DFT (r2SCAN) predicts that tetragonal Ti₈GaC₄(110) (No. 87) (top layer a half-occupied layer of Ga, then Ti) has a WF of 3.44 eV.

DFT (r2SCAN) predicts that hexagonal YNiSn(112̄1) (No. 189) (top layer NiSn, then Y) has a WF of 4.19 eV.

DFT (r2SCAN) predicts that orthorhombic MnSnSb₂O₈(010) (No. 65) (top layer 2 O, then MnSnSb₂O₄) has a WF of 5.54 eV.

DFT (r2SCAN) predicts that tetragonal LaCu₂Si₂(101) (No. 139) (top layer a half-occupied layer of La, then Cu) has a WF of 2.51 eV.